| Crystal | Symmetry | System | Functional | Remark | Result |
|---|---|---|---|---|---|
| h-Al2Ti | - | with lattice parameters ordered a < b | TASK | not checked against measurements | resistivity–mean free path product for transport along a, constant-λ approximation 14.8 ×10⁻¹⁶ Ω m²; product of bulk resistivity and electron mean free path for current along b, with constant mean free path 20.0 ×10⁻¹⁶ Ω m²; c-axis ρ₀λ figure of merit in the constant-mean-free-path approximation 23.8 ×10⁻¹⁶ Ω m²; directionally averaged resistivity–mean free path product, constant-λ approximation 18.8 ×10⁻¹⁶ Ω m² |
| scandium trialuminide | Pm-3m | free-standing (100) slab, 1.02 nm thick,, 5 atomic planes, Al termination on each side, ordered H adsorption on the top surface at 6 atoms nm⁻² | r²SCAN | - | vertical distance of hydrogen above the slab's uppermost atom 1.11 Å; shortest H–Al adsorbate–substrate distance 1.80 Å |
| gas-phase dissociation Ta(NtBu)(OH)2 → Ta(NtBu)(OH) + OH | - | - | B2GP-PLYP-D3(BJ)//ωB97X-D3(BJ) | not checked against measurements | 0 K bond dissociation energy 5.54 eV |
| CC(CF3)O* → CF3CO* + C* on Ru(0001) | - | - | rev-vdW-DF2 | - | d(C–C) at the saddle point for the bond being cleaved 2.00 Å; absolute value of the transition-state imaginary frequency, frozen slab 262 cm^-1; net Bader charge on the adsorbate in the activated complex -1.04 e; ZPVE correction to the forward barrier height -0.04 eV |